DFT results

Crystal	Case	Method	Remark	Result
α-cristobalite SiO2(101) with 4.9 single silanols per nm²	band of the Si-O stretch of OH bonded to Si (mixed with the bend of OH bonded to Si; motion of the slab's own bonds; the higher in wavenumber of 2 such; one mode per cell) at the reacting site after the step O-SiMe3* + MoO2Cl2 → O-MoO2Cl* + SiMe3Cl (earlier: SiMe3(NMe2) binds at O-H and loses NMe2 as HNMe2), 1.6 nm² cell	r2SCAN+rVV10	the product may have lower forms	average bond length for the stretching mode 1.615 angstrom; Cartesian interatomic force constant along the bond 29.0 eV/Å²; participation of the named motion in the band 42 %
amorphous In-Zn mixed oxide with a molar In-to-Zn ratio of 1:5	Zn atom (neighbours O at 1.94, 2.00 and 2.01 Å; H at 1.74 Å; nearest metal Zn at 2.74 Å; 1.74 Å from the defect) at an O vacancy holding one H (charge +1; as H on metal; the missing O was bonded to 2 In and 1 Zn; nearest metals Zn at 2.0 Å, In at 2.1 Å, In at 2.5 Å, Zn at 2.8 Å and Zn at 3.2 Å)	HSE06 on r2SCAN geometries	such values missed their lab check; a learned potential made the glass	⁶⁷Zn quadrupole coupling C_Q (eQV_zz/h) 11.9 MHz; electric field gradient asymmetry parameter 0.76